Relaxed structures from a DFT study of interstitial H in amorphous In-Ge oxide (In:Ge = 5:1)

They can include metastable forms and reference structures, such as a clean host or a free molecule. Learned potentials proposed many of the starting structures, and made any amorphous part.

A periodic cell (Ge10HIn50O95, charge +1), relaxed in r2SCAN:
156
Lattice="12.7206 0 0 0 12.7206 0 0 0 12.7206" pbc="T T T"
O 8.14 6.999 0.221
In 6.065 6.372 0.301
O 9.593 4.495 0.453
O 6.664 4.332 0.562
In 3.017 0.732 0.657
O 4.574 11.928 0.743
O 11.647 6.89 0.827
O 0.657 9.621 0.798
In 0.338 11.79 0.774
Ge 9.97 12.093 0.759
O 5.798 8.401 0.919
In 6.725 12.488 0.887
Ge 10.006 2.735 0.971
O 0.749 1.191 1.119
In 11.249 8.974 1.085
In 7.864 9.094 1.114
O 10.464 0.918 1.482
O 1.282 4.431 1.539
O 3.93 2.493 1.578
In 9.664 6.216 1.615
O 11.14 11.042 1.702
O 8.425 2.417 1.75
In 3.068 5.497 1.782
O 8.561 11.38 1.787
O 11.421 3.233 1.919
Ge 7.472 3.86 2.039
O 5.336 6.142 2.303
O 9.463 8.224 2.304
O 3.77 9.847 2.457
O 2.784 7.368 2.62
O 2.795 0.356 2.744
In 12.142 1.423 2.726
In 1.708 9.288 2.772
O 8.33 5.133 2.917
In 4.988 8.198 2.897
O 0.768 11.335 2.971
In 4.344 11.742 3.014
O 6.265 12.551 3.02
O 12.223 8.737 3.107
O 6.269 3.295 3.223
In 12.63 4.483 3.161
O 7.091 9.169 3.324
In 3.03 2.519 3.42
O 10.814 6.19 3.559
O 3.317 4.645 3.759
In 7.94 11.075 3.758
O 0.913 2.538 3.86
In 11.573 10.905 3.916
In 5.395 5.068 4.043
O 0.613 6.146 4.246
Ge 12.024 7.348 4.207
O 11.425 0.329 4.308
In 7.023 1.593 4.334
In 8.72 8.096 4.324
O 9.781 10.005 4.589
In 1.619 12.562 4.561
In 2.622 6.717 4.691
O 8.771 2.733 4.788
O 11.47 3.779 4.758
In 9.575 4.637 4.839
O 4.821 7.162 4.79
O 1.726 8.609 4.804
O 3.211 11.25 4.86
O 8.2 12.69 4.86
O 3.29 1.343 5.05
O 8.645 6.402 5.548
In 9.787 1.04 5.631
O 5.561 10.441 5.567
O 0.136 11.084 5.667
O 11.645 8.062 5.769
O 5.796 1.975 5.918
In 0.041 2.546 5.856
O 5.719 4.86 6.032
O 8.084 8.991 6.291
Ge 3.997 10.852 6.332
O 1.127 0.783 6.406
In 0.682 9.227 6.457
O 3.028 6.136 6.657
Ge 6.647 9.786 6.815
Ge 5.876 3.343 6.949
In 5.03 6.732 6.881
In 10.147 9.621 6.883
O 10.19 11.741 6.906
In 3.294 1.378 7.049
O 11.258 1.66 7.01
O 8.357 1.307 7.227
O 2.876 9.733 7.174
O 0.413 4.024 7.304
O 10.027 4.649 7.266
In 12.197 12.415 7.263
O 4.183 12.143 7.517
O 5.458 8.76 7.579
In 8.648 6.426 7.715
O 4.357 3.093 7.823
O 6.971 11.064 7.926
O 7.199 3.819 7.986
O 11.99 9.828 8.041
Ge 11.61 4.477 8.097
In 1.68 5.713 8.125
O 1.243 7.935 8.195
O 9.948 7.961 8.222
O 6.563 6.501 8.31
In 9.091 2.803 8.387
In 8.68 12.33 8.35
O 12.348 5.949 8.685
O 2.294 1.652 8.832
Ge 2.637 8.941 8.772
In 11.847 7.907 9.134
O 3.714 7.634 9.224
In 5.389 11.783 9.282
O 10.981 3.477 9.405
O 12.584 12.466 9.37
O 9.599 10.822 9.552
O 9.586 1.053 9.663
In 5.843 8.204 9.662
In 3.47 3.057 9.819
O 2.628 4.986 9.789
In 6.736 4.872 9.865
O 8.673 5.875 9.906
O 2.052 10.101 9.898
O 7.189 12.506 10.054
In 11.538 10.838 10.156
O 4.158 0.398 10.333
O 7.683 8.837 10.293
In 1.798 0.356 10.354
O 8.229 3.374 10.362
O 5.053 10.056 10.357
In 11.349 1.236 10.637
O 5.303 3.565 10.607
O 5.641 6.505 10.947
O 10.964 6.606 10.935
O 12.202 9.06 10.886
In 8.133 10.75 11.026
H 4.686 0.584 11.129
O 0.464 1.852 11.064
In 9.998 4.445 11.077
In 3.377 6.463 11.105
In 9.075 7.61 11.117
In 7.977 1.481 11.158
O 1.159 6.911 11.59
In 1.472 9.092 11.683
O 2.925 2.391 11.872
O 12.24 4.502 11.905
O 10.104 2.339 11.977
Ge 12.335 6.231 12.043
O 3.372 8.403 12.121
O 1.947 11.982 12.14
O 11.353 12.055 12.054
O 8.702 12.509 12.289
O 9.586 9.37 12.414
O 6.311 1.447 12.462
In 4.739 9.959 12.504
In 0.939 3.082 12.647
In 4.972 3.172 12.63
O 6.8 10.581 12.647
O 4.007 5.262 12.714

A periodic cell (Ge10HIn50O95, charge +1), relaxed in HSE06:
156
Lattice="12.7206 0 0 0 12.7206 0 0 0 12.7206" pbc="T T T"
O 3.996 5.279 0.007
O 8.124 6.995 0.243
In 6.052 6.374 0.311
O 9.598 4.504 0.443
O 6.642 4.335 0.581
In 3.02 0.718 0.662
O 4.563 11.888 0.743
O 11.62 6.909 0.797
O 0.656 9.636 0.785
In 0.337 11.792 0.773
Ge 9.968 12.098 0.767
O 5.793 8.406 0.927
In 6.708 12.468 0.88
Ge 9.998 2.749 0.972
O 0.737 1.187 1.133
In 11.242 8.98 1.102
In 7.862 9.082 1.124
O 10.458 0.926 1.471
O 1.276 4.412 1.547
O 3.926 2.465 1.563
In 9.667 6.216 1.615
O 8.425 2.439 1.749
O 11.144 11.049 1.7
In 3.034 5.514 1.775
O 8.566 11.384 1.78
O 11.398 3.236 1.937
Ge 7.473 3.873 2.042
O 5.351 6.156 2.316
O 9.458 8.21 2.318
O 3.765 9.837 2.536
O 2.778 7.368 2.624
In 12.125 1.43 2.721
O 2.81 0.355 2.752
In 1.706 9.294 2.781
O 8.351 5.128 2.909
In 4.983 8.191 2.899
O 0.775 11.336 2.983
In 4.348 11.736 3.016
O 6.262 12.538 3.005
O 12.242 8.728 3.09
O 6.283 3.309 3.231
In 12.621 4.484 3.166
O 7.104 9.191 3.323
In 3.005 2.523 3.397
O 10.857 6.172 3.526
O 3.314 4.638 3.723
In 7.961 11.09 3.742
O 0.894 2.535 3.854
In 11.587 10.925 3.92
In 5.367 5.061 4.037
O 0.629 6.149 4.231
Ge 12.039 7.344 4.186
O 11.418 0.332 4.293
In 7.04 1.613 4.329
In 8.714 8.12 4.324
O 9.802 10.019 4.572
In 1.628 12.579 4.563
In 2.623 6.732 4.695
O 8.782 2.746 4.8
O 11.479 3.803 4.773
In 9.583 4.645 4.834
O 4.811 7.15 4.79
O 1.73 8.616 4.809
O 8.221 12.716 4.814
O 3.228 11.307 4.889
O 3.249 1.413 5.063
O 8.674 6.423 5.534
In 9.785 1.048 5.632
O 5.548 10.442 5.605
O 11.658 8.067 5.736
O 0.13 11.087 5.679
O 5.822 1.973 5.907
In 0.042 2.553 5.853
O 5.712 4.845 6.021
O 8.092 9.041 6.262
O 1.12 0.786 6.401
In 0.68 9.228 6.449
Ge 3.997 10.875 6.355
O 3.032 6.131 6.652
Ge 6.651 9.79 6.825
Ge 5.874 3.333 6.941
In 5.037 6.715 6.874
In 10.159 9.62 6.853
O 10.197 11.727 6.929
O 11.267 1.65 6.98
In 3.283 1.379 7.055
O 8.39 1.292 7.244
O 2.895 9.75 7.195
O 0.392 4.029 7.303
O 10.016 4.665 7.259
In 12.194 12.431 7.261
O 4.193 12.163 7.532
O 5.503 8.721 7.578
In 8.653 6.419 7.711
O 4.367 3.071 7.82
O 6.974 11.06 7.939
O 7.184 3.79 7.994
O 11.986 9.797 8.028
Ge 11.593 4.492 8.086
In 1.674 5.716 8.109
O 1.257 7.931 8.167
O 9.945 7.956 8.176
O 6.574 6.47 8.299
In 9.081 2.795 8.404
In 8.693 12.32 8.368
O 12.348 5.961 8.657
O 2.308 1.674 8.844
Ge 2.638 8.924 8.769
In 11.826 7.9 9.11
O 3.729 7.638 9.225
In 5.399 11.781 9.295
O 10.95 3.506 9.386
O 12.586 12.457 9.369
O 9.616 10.839 9.587
O 9.588 1.055 9.677
In 5.867 8.189 9.655
In 3.469 3.088 9.811
O 2.639 5.011 9.768
In 6.739 4.86 9.863
O 8.664 5.862 9.919
O 2.053 10.049 9.918
In 11.563 10.819 10.127
O 7.199 12.488 10.063
O 4.157 0.369 10.341
O 7.701 8.819 10.306
O 5.087 10.043 10.349
In 1.783 0.42 10.375
O 8.215 3.353 10.367
O 5.283 3.59 10.623
In 11.32 1.17 10.701
O 12.203 9.043 10.85
O 10.953 6.599 10.92
O 5.65 6.506 10.952
In 8.148 10.733 11.037
H 4.683 0.59 11.123
O 0.413 1.862 11.074
In 9.989 4.428 11.073
In 3.394 6.468 11.1
In 9.064 7.583 11.149
In 7.972 1.461 11.162
O 1.151 6.896 11.608
In 1.458 9.053 11.686
O 2.902 2.389 11.858
O 12.237 4.508 11.916
O 10.095 2.344 11.986
Ge 12.315 6.233 12.031
O 3.372 8.401 12.114
O 1.931 12.037 12.141
O 11.353 12.043 12.057
O 8.709 12.499 12.29
O 9.581 9.341 12.44
O 6.311 1.433 12.465
In 4.758 9.941 12.473
In 0.929 3.078 12.648
In 4.968 3.167 12.634
O 6.812 10.569 12.65

A periodic cell (Ge10In50O95), relaxed in r2SCAN:
155
Lattice="12.7206 0 0 0 12.7206 0 0 0 12.7206" pbc="T T T"
O 4.028 5.264 0.019
O 8.13 6.996 0.226
In 6.047 6.373 0.308
O 9.589 4.488 0.447
In 3.084 0.688 0.5
O 6.682 4.351 0.556
O 4.593 11.887 0.738
Ge 9.962 12.063 0.736
O 11.653 6.864 0.827
O 0.654 9.592 0.797
In 0.348 11.784 0.77
O 5.791 8.393 0.936
In 6.725 12.47 0.881
Ge 9.999 2.725 0.966
O 0.705 1.176 1.112
In 11.255 8.956 1.076
In 7.872 9.085 1.113
O 10.433 0.897 1.464
O 1.281 4.406 1.539
O 4.056 2.347 1.587
In 9.662 6.214 1.611
O 11.136 11.027 1.69
O 8.454 2.444 1.814
In 3.049 5.498 1.781
O 8.555 11.358 1.788
O 11.422 3.216 1.898
Ge 7.478 3.881 2.036
O 5.338 6.139 2.326
O 9.456 8.216 2.317
O 3.755 9.829 2.46
O 2.769 7.355 2.633
O 2.744 0.32 2.661
In 12.111 1.396 2.716
In 1.692 9.273 2.775
O 8.331 5.152 2.922
In 4.981 8.187 2.915
O 0.74 11.303 2.977
In 4.312 11.747 2.984
O 6.25 12.521 3.018
O 12.205 8.714 3.105
O 6.274 3.312 3.21
In 12.624 4.455 3.154
In 3.001 2.464 3.34
O 7.072 9.156 3.338
O 10.811 6.165 3.553
O 3.296 4.6 3.731
O 0.891 2.514 3.842
In 7.906 11.068 3.76
In 11.539 10.886 3.909
In 5.359 5.039 4.055
O 0.602 6.119 4.242
Ge 12.014 7.326 4.205
O 11.382 0.311 4.3
In 7.02 1.598 4.282
In 8.698 8.101 4.342
In 1.605 12.549 4.522
O 9.749 9.998 4.6
O 11.446 3.749 4.738
In 2.602 6.697 4.704
O 8.747 2.747 4.816
In 9.565 4.642 4.834
O 4.788 7.145 4.805
O 1.69 8.581 4.804
O 3.193 11.236 4.844
O 8.192 12.701 4.83
O 3.249 1.333 5.018
In 9.757 1.042 5.634
O 8.63 6.407 5.559
O 5.545 10.459 5.606
O 0.084 11.049 5.664
O 5.787 1.987 5.849
In 0.019 2.528 5.846
O 11.617 8.028 5.766
O 5.679 4.836 6.046
O 8.049 9.027 6.327
Ge 3.97 10.88 6.338
O 1.071 0.745 6.354
In 0.644 9.203 6.453
O 3.01 6.105 6.666
Ge 5.889 3.304 6.941
In 5.013 6.713 6.894
In 10.103 9.618 6.915
Ge 6.61 9.816 6.88
O 10.138 11.738 6.916
In 3.223 1.396 7.031
O 11.228 1.658 7.01
O 8.32 1.305 7.228
O 2.858 9.723 7.154
In 12.152 12.396 7.242
O 0.384 4.042 7.255
O 10.024 4.656 7.268
O 4.114 12.172 7.517
O 5.436 8.735 7.591
In 8.625 6.405 7.729
O 4.415 2.994 7.859
O 7.217 3.825 7.96
O 11.954 9.8 8.043
O 6.879 11.079 8.017
Ge 11.605 4.472 8.094
In 1.699 5.64 8.16
O 1.227 7.905 8.175
O 9.937 7.933 8.237
O 6.546 6.484 8.322
In 9.091 2.787 8.384
In 8.603 12.328 8.351
O 2.107 1.78 8.721
O 12.367 5.913 8.733
Ge 2.616 8.917 8.743
In 11.849 7.88 9.132
O 3.694 7.619 9.222
O 12.546 12.417 9.341
O 10.978 3.46 9.397
In 5.21 11.951 9.438
O 9.537 10.802 9.535
O 9.579 1.027 9.658
In 5.803 8.219 9.673
O 2.691 4.903 9.786
In 3.498 2.867 9.862
In 6.716 4.855 9.861
O 8.658 5.865 9.918
O 2.052 10.082 9.874
O 7.121 12.553 10.075
In 1.784 0.285 10.226
In 11.472 10.815 10.167
O 3.895 0.515 10.329
O 8.231 3.364 10.344
O 7.657 8.812 10.297
O 5.073 10.102 10.389
In 11.35 1.214 10.626
O 5.314 3.536 10.624
O 5.628 6.503 10.946
O 10.955 6.591 10.94
O 12.205 9.05 10.873
In 8.028 10.753 10.974
O 0.479 1.774 11.061
In 9.988 4.436 11.07
In 3.373 6.405 11.094
In 9.067 7.605 11.119
In 7.983 1.481 11.173
O 1.154 6.891 11.575
In 1.478 9.093 11.673
O 12.23 4.479 11.894
O 10.097 2.327 11.971
O 2.9 2.499 11.958
Ge 12.332 6.209 12.037
O 11.343 12.031 12.042
O 3.37 8.372 12.103
O 1.916 11.931 12.117
O 8.7 12.459 12.259
O 9.603 9.339 12.413
In 4.73 9.933 12.514
O 6.444 1.514 12.588
In 0.912 3.044 12.642
In 5 3.15 12.644
O 6.8 10.552 12.657

A periodic cell (Ge10HIn50O95, net moment 1 μB), relaxed in r2SCAN:
156
Lattice="12.7206 0 0 0 12.7206 0 0 0 12.7206" pbc="T T T"
O 3.998 5.389 0.073
In 5.039 3.129 0.23
O 8.116 6.965 0.247
O 9.599 4.543 0.335
In 5.999 6.314 0.455
O 4.657 11.606 0.575
Ge 9.965 12.132 0.681
O 11.727 6.842 0.8
O 0.671 9.649 0.766
In 0.385 11.875 0.824
Ge 9.986 2.797 0.878
O 6.67 4.356 0.928
In 6.765 12.324 0.886
In 11.309 8.957 0.981
O 0.507 1.214 1.143
O 5.818 8.317 1.057
In 7.939 8.996 1.179
O 10.436 0.978 1.353
In 9.722 6.197 1.61
O 11.183 11.08 1.571
O 8.476 2.418 1.73
O 1.389 4.006 1.834
O 8.617 11.434 1.754
O 11.337 3.344 1.886
In 3.052 5.398 1.897
O 3.112 0.586 2.002
O 4.209 3.447 2.104
Ge 7.583 3.78 2.315
O 9.559 8.195 2.291
O 3.692 9.688 2.498
O 5.18 6.182 2.568
O 2.245 7.144 2.626
In 1.651 9.192 2.68
In 11.929 1.538 2.773
In 4.144 11.698 2.815
O 6.147 12.084 2.883
O 8.568 5.049 3.01
O 12.162 8.783 3.023
O 0.849 11.357 2.966
In 2.744 2.391 3.1
In 12.558 4.696 3.083
In 5.155 8.264 3.116
O 7.193 9.056 3.397
O 10.995 6.199 3.488
O 6.519 3.154 3.589
In 7.831 11.117 3.715
In 11.53 10.843 3.806
In 5.066 4.602 3.915
O 0.896 1.856 3.998
O 2.999 4.641 4.065
O 11.265 0.212 4.205
Ge 12.211 7.462 4.284
In 9.009 8.208 4.432
O 9.647 10.209 4.414
O 11.604 3.579 4.58
O 0.478 5.997 4.63
In 1.492 12.549 4.632
In 2.504 6.657 4.75
O 3.376 1.21 4.77
O 1.218 8.428 4.775
O 3.124 11.216 4.757
O 7.995 0.039 4.881
In 9.776 4.675 4.886
O 8.954 2.766 4.987
O 4.401 7.663 4.952
In 7.087 1.829 5.182
O 5.564 10.465 5.513
In 9.793 0.865 5.553
O 8.842 6.458 5.574
O 11.361 8.206 5.653
O 0.058 11.117 5.651
O 5.697 5.148 5.826
In 0.091 2.507 5.901
Ge 3.944 10.774 6.214
O 5.453 2.397 6.378
O 8.103 9.088 6.423
In 0.446 9.244 6.505
O 1.2 0.748 6.565
O 3.01 6.126 6.737
In 3.418 1.333 6.798
In 4.943 6.916 6.829
Ge 6.613 9.886 6.828
O 10.06 11.771 6.936
O 11.218 1.611 6.95
O 2.794 9.634 6.99
Ge 5.948 3.946 7.084
O 8.157 1.379 7.162
O 10.243 4.64 7.232
In 12.114 12.378 7.242
O 0.503 3.924 7.383
In 9.898 9.687 7.444
O 4.096 12.071 7.425
O 7.625 4.208 7.557
O 5.391 8.909 7.606
In 8.617 6.326 7.697
O 6.869 11.192 7.926
O 11.905 9.866 8.13
In 9.16 2.825 8.245
Ge 11.734 4.451 8.164
In 1.797 5.642 8.247
O 6.53 6.608 8.247
O 1.158 7.948 8.157
O 9.978 7.814 8.418
In 8.537 12.435 8.352
O 4.973 4.228 8.483
O 2.731 1.888 8.644
Ge 2.603 8.914 8.634
H 5.706 1.333 8.806
O 12.48 5.889 8.793
O 3.665 7.628 9.181
In 11.921 7.841 9.27
O 12.547 12.48 9.296
O 11.004 3.465 9.441
O 9.537 10.797 9.432
In 5.202 11.853 9.355
O 9.601 1.08 9.556
In 5.846 8.185 9.624
O 2.126 10.172 9.702
In 6.575 4.915 9.883
O 8.559 5.842 9.941
In 1.776 0.321 9.978
In 3.676 3.117 10.001
O 2.607 4.925 9.988
O 8.097 3.306 10.139
O 7.091 12.541 10.074
O 7.736 8.8 10.168
In 11.462 10.895 10.214
O 5.204 10.057 10.372
O 3.813 0.207 10.476
In 11.376 1.315 10.601
O 0.604 1.828 10.914
O 10.966 6.5 10.947
O 12.229 9.148 10.9
O 5.444 3.497 10.968
In 9.842 4.446 10.981
O 5.619 6.557 11.01
In 8.055 10.702 10.952
In 9.056 7.569 11.117
In 7.872 1.509 11.164
In 3.309 6.525 11.178
O 1.106 7.025 11.428
In 1.529 9.392 11.604
O 10.019 2.378 11.87
O 1.724 11.8 11.926
O 11.309 12.159 11.945
O 12.473 4.454 11.998
Ge 12.405 6.181 12.013
O 3.074 2.416 12.143
O 3.315 8.457 12.066
O 8.675 12.471 12.178
O 9.643 9.297 12.344
In 4.885 9.723 12.47
In 3.373 0.325 12.595
O 6.306 1.384 12.647
In 1.003 2.91 12.689
O 6.93 10.389 12.655

A periodic cell (Ge10HIn50O95, net moment 1 μB), relaxed in HSE06:
156
Lattice="12.7206 0 0 0 12.7206 0 0 0 12.7206" pbc="T T T"
O 3.976 5.429 0.086
In 5.049 3.1 0.242
O 9.638 4.542 0.34
O 8.102 6.942 0.267
In 5.98 6.304 0.461
O 4.656 11.597 0.561
Ge 9.958 12.132 0.666
O 11.706 6.856 0.774
O 0.667 9.646 0.755
In 0.373 11.854 0.813
Ge 9.995 2.797 0.885
O 6.665 4.349 0.936
In 6.762 12.313 0.882
In 11.299 8.951 0.996
O 0.512 1.19 1.129
O 5.806 8.311 1.05
In 7.929 8.961 1.185
O 10.439 0.976 1.323
O 11.175 11.079 1.55
In 9.729 6.191 1.619
O 8.488 2.434 1.732
O 8.617 11.486 1.749
O 11.337 3.308 1.915
O 1.398 3.982 1.858
In 3.05 5.39 1.908
O 3.135 0.588 2.01
O 4.206 3.441 2.097
Ge 7.588 3.785 2.315
O 9.543 8.173 2.309
O 3.689 9.7 2.54
O 5.211 6.183 2.569
O 2.313 7.17 2.617
In 11.94 1.489 2.744
In 1.655 9.187 2.67
In 4.153 11.697 2.808
O 6.148 12.069 2.869
O 8.583 5.04 3.007
O 12.175 8.779 3.006
O 0.833 11.365 2.97
In 2.745 2.393 3.102
In 12.558 4.656 3.098
In 5.151 8.26 3.108
O 7.19 9.074 3.386
O 11.023 6.181 3.459
O 6.528 3.174 3.595
In 7.849 11.136 3.694
In 11.533 10.848 3.8
In 5.081 4.62 3.915
O 0.875 1.857 3.99
O 3.03 4.671 4.051
O 11.24 0.208 4.185
Ge 12.218 7.447 4.244
In 9 8.226 4.436
O 9.652 10.213 4.371
O 11.61 3.628 4.633
O 0.517 6.012 4.559
In 1.483 12.562 4.636
In 2.524 6.68 4.739
O 3.342 1.278 4.801
O 1.227 8.438 4.762
O 3.141 11.287 4.771
O 7.992 0.054 4.869
In 9.771 4.679 4.891
O 4.431 7.642 4.945
O 8.962 2.769 4.993
In 7.104 1.845 5.185
O 5.545 10.474 5.545
In 9.789 0.862 5.552
O 8.851 6.468 5.569
O 11.374 8.178 5.609
O 0.048 11.119 5.655
O 5.681 5.136 5.84
In 0.079 2.503 5.904
Ge 3.936 10.812 6.226
O 5.485 2.392 6.39
O 8.106 9.134 6.411
In 0.406 9.229 6.476
O 1.19 0.753 6.561
O 3.005 6.146 6.734
In 3.402 1.345 6.816
In 4.946 6.912 6.827
Ge 6.606 9.895 6.835
O 11.223 1.586 6.929
O 2.812 9.663 6.998
O 10.052 11.767 6.957
Ge 5.96 3.942 7.09
O 8.184 1.381 7.167
O 10.234 4.643 7.247
In 12.108 12.376 7.24
O 0.482 3.92 7.392
O 4.107 12.1 7.437
O 7.636 4.204 7.546
In 9.856 9.698 7.499
O 5.426 8.882 7.612
In 8.61 6.31 7.694
O 6.869 11.191 7.938
O 1.151 7.965 8.123
O 11.874 9.838 8.111
Ge 11.722 4.46 8.171
In 1.786 5.653 8.227
O 6.532 6.587 8.245
In 9.149 2.829 8.261
O 9.962 7.797 8.396
In 8.534 12.444 8.358
O 5.005 4.2 8.5
Ge 2.591 8.914 8.618
O 2.75 1.893 8.668
H 5.762 1.382 8.79
O 12.48 5.904 8.769
O 3.663 7.65 9.177
In 11.899 7.841 9.245
O 12.551 12.464 9.288
O 10.986 3.485 9.447
O 9.522 10.8 9.45
In 5.193 11.848 9.368
O 9.605 1.083 9.56
In 5.861 8.17 9.62
O 2.12 10.143 9.713
In 6.562 4.913 9.901
In 1.763 0.338 9.997
In 3.664 3.151 10.008
O 2.621 4.961 9.959
O 8.54 5.829 9.97
O 8.075 3.287 10.145
O 7.081 12.543 10.067
O 7.75 8.774 10.189
In 11.456 10.895 10.204
O 5.278 10.058 10.382
O 3.789 0.165 10.48
In 11.363 1.299 10.623
O 0.58 1.824 10.922
O 10.963 6.475 10.938
O 12.217 9.145 10.86
In 8.006 10.689 10.938
O 5.41 3.529 10.997
In 9.81 4.436 10.985
O 5.613 6.56 11.01
In 7.885 1.486 11.165
In 3.308 6.543 11.178
In 9.052 7.545 11.154
O 1.1 7.034 11.433
In 1.509 9.359 11.594
O 10.015 2.384 11.875
O 1.708 11.814 11.933
O 11.302 12.151 11.928
O 12.534 4.468 12.034
Ge 12.4 6.184 12.007
O 3.318 8.479 12.043
O 3.072 2.394 12.141
O 8.681 12.444 12.152
O 9.641 9.25 12.379
In 4.896 9.719 12.461
In 3.355 0.303 12.599
O 6.333 1.377 12.649
In 1.016 2.896 12.699
O 6.944 10.377 12.678

A periodic cell (Ge10HIn50O95, charge -1), relaxed in r2SCAN:
156
Lattice="12.7206 0 0 0 12.7206 0 0 0 12.7206" pbc="T T T"
In 1.009 2.907 0.003
O 3.999 5.412 0.098
In 5.022 3.138 0.231
O 9.635 4.535 0.349
O 8.126 6.96 0.259
In 6.003 6.326 0.453
O 4.665 11.637 0.565
Ge 9.953 12.125 0.671
O 11.762 6.821 0.822
O 0.7 9.626 0.779
Ge 10.016 2.776 0.887
O 6.681 4.365 0.882
In 0.38 11.849 0.854
In 6.78 12.346 0.89
In 11.344 8.938 0.996
O 5.828 8.32 1.052
O 0.528 1.187 1.151
In 7.977 8.996 1.182
O 10.449 0.965 1.365
In 9.75 6.198 1.612
O 11.184 11.072 1.577
O 8.486 2.425 1.709
O 8.627 11.431 1.764
O 11.371 3.315 1.892
O 1.407 4.007 1.855
In 3.072 5.373 1.934
O 3.142 0.587 2.046
O 4.22 3.435 2.132
Ge 7.606 3.807 2.266
O 9.575 8.178 2.323
O 3.71 9.669 2.428
O 5.207 6.175 2.591
O 2.284 7.141 2.646
In 1.668 9.194 2.705
In 11.973 1.514 2.791
In 4.156 11.67 2.807
O 6.156 12.085 2.885
O 8.583 5.061 2.995
O 12.173 8.767 3.025
O 0.853 11.356 2.995
In 12.587 4.658 3.108
In 5.17 8.259 3.112
In 2.827 2.355 3.213
O 7.207 9.056 3.395
O 6.551 3.175 3.534
O 11.023 6.16 3.488
In 7.841 11.116 3.717
In 11.54 10.84 3.817
O 0.945 1.829 4.024
In 5.109 4.601 3.956
O 3.042 4.628 4.107
O 11.278 0.21 4.221
Ge 12.231 7.436 4.277
O 9.653 10.214 4.422
In 9.033 8.212 4.453
O 11.646 3.548 4.609
O 0.502 5.974 4.636
O 3.095 11.096 4.693
In 1.53 12.52 4.719
In 2.518 6.658 4.765
O 1.198 8.405 4.778
O 8.021 0.056 4.861
O 3.382 1.142 4.913
O 8.998 2.779 4.936
In 9.816 4.683 4.888
O 4.376 7.737 4.963
In 7.133 1.86 5.119
O 5.557 10.435 5.476
In 9.814 0.888 5.558
O 8.856 6.457 5.577
O 11.347 8.151 5.638
O 0.034 11.069 5.667
O 5.766 5.285 5.818
In 0.129 2.46 5.946
O 5.48 2.593 6.139
Ge 3.896 10.615 6.156
O 8.091 9.085 6.441
In 0.39 9.198 6.517
O 1.13 0.685 6.613
O 3.014 6.133 6.752
In 4.926 6.972 6.847
Ge 6.606 9.92 6.814
O 2.756 9.448 6.91
In 3.712 1.261 6.952
O 11.197 1.63 6.987
Ge 5.996 4.027 7.033
O 10.039 11.78 6.951
O 8.162 1.43 7.127
O 10.259 4.653 7.226
In 12.09 12.354 7.266
O 0.505 3.93 7.389
O 3.927 11.849 7.4
O 7.668 4.258 7.534
In 9.837 9.709 7.522
O 5.381 8.957 7.612
In 8.604 6.343 7.702
O 6.88 11.24 7.881
O 11.862 9.853 8.149
In 9.172 2.846 8.242
Ge 11.735 4.452 8.169
In 1.794 5.602 8.248
O 1.125 7.923 8.189
H 5.171 1.065 8.277
O 6.515 6.639 8.267
In 8.519 12.493 8.336
O 5.014 4.197 8.444
O 9.967 7.812 8.449
O 2.61 1.921 8.625
Ge 2.581 8.892 8.61
O 12.482 5.879 8.816
O 3.683 7.647 9.174
In 11.917 7.834 9.3
In 5.163 12.055 9.257
O 12.489 12.456 9.337
O 10.997 3.48 9.452
O 9.453 10.814 9.453
O 9.595 1.105 9.552
In 5.821 8.234 9.636
O 2.155 10.179 9.66
In 1.728 0.347 9.947
In 6.553 4.931 9.882
In 3.674 3.059 9.973
O 2.649 4.918 9.976
O 8.551 5.857 9.963
O 7.078 12.631 10.032
O 8.087 3.326 10.137
O 7.731 8.782 10.174
In 11.366 10.88 10.265
O 5.403 10.232 10.368
O 3.738 0.258 10.505
In 11.365 1.314 10.603
In 7.791 10.751 10.837
O 12.25 9.167 10.904
O 0.582 1.821 10.951
O 5.407 3.521 10.963
In 9.827 4.456 10.991
O 10.983 6.502 10.968
O 5.606 6.582 11.011
In 9.067 7.587 11.134
In 7.875 1.53 11.174
In 3.312 6.523 11.18
O 1.127 7.029 11.441
In 1.549 9.455 11.591
O 10.017 2.378 11.873
O 1.701 11.768 11.944
O 12.505 4.45 12.001
Ge 12.43 6.174 12.025
O 3.357 8.511 11.969
O 11.275 12.161 11.962
O 3.064 2.43 12.178
O 8.636 12.476 12.186
O 9.7 9.245 12.385
In 4.908 9.754 12.471
In 3.33 0.332 12.613
O 6.304 1.409 12.655
O 6.95 10.388 12.69
